DFT results

1. weberite-type Ag2Te2O7, electrons in the conduction band: r²SCAN + spin-orbit coupling (remark: The undoped crystal's own electrons and holes change the coefficient by 10 μV/K or more up to 10²⁰ per cm³ at 300 K, up to 10²⁰ at 600 K and up to 10²⁰ at 900 K, and the second set's often at heavier doping and lower temperature too. Those values hang on the overlap, and on giving electrons and holes the same relaxation time. r2SCAN can close a real gap. HSE06 gives these bands a gap of 0.65 eV) max. power factor/τ (T = 300 K) 4.3 ×10¹⁰ W/(m K² s), max. power factor/τ (T = 600 K) 9.7 ×10¹⁰ W/(m K² s), max. power factor/τ (T = 900 K) 16 ×10¹⁰ W/(m K² s)
2. MgHg2Se2S (Cmc21), holes: HSE06 + spin-orbit coupling max. power factor/τ (Seebeck magnitude ≥ 100 μV/K, T = 300 K) 5.8 ×10¹⁰ W/(m K² s)
3. orthorhombic ZnCd2O3 (Imm2), electrons in the conduction band: r²SCAN + spin-orbit coupling (remark: The undoped crystal's own electrons and holes change the coefficient by 10 μV/K or more up to 10¹⁸ per cm³ at 600 K and up to 10¹⁹ at 900 K, and the second set's often at heavier doping and lower temperature too. Those values hang on the gap, and on giving electrons and holes the same relaxation time. r2SCAN usually makes a gap too narrow. HSE06 gives these bands a gap of 1.25 eV) max. power factor/τ (T = 300 K) 0.93 ×10¹⁰ W/(m K² s), max. power factor/τ (T = 600 K) 2.8 ×10¹⁰ W/(m K² s), max. power factor/τ (T = 900 K) 5.9 ×10¹⁰ W/(m K² s)
4. orthorhombic NbRbB2O6 (Pmn21), electrons in the conduction band: HSE06 + spin-orbit coupling max. power factor/τ (T = 300 K) 8.6 ×10¹⁰ W/(m K² s), max. power factor/τ (T = 600 K) 22 ×10¹⁰ W/(m K² s), max. power factor/τ (T = 900 K) 35 ×10¹⁰ W/(m K² s)